Task: estimate the r2SCAN+rVV10 result for In₃ZnEu (I4mm).
Answer: bulk modulus 54 GPa